Compound	Theory	net spin moment [μ_B/atom]
Ti2GeC MAX phase	r²SCAN	0.00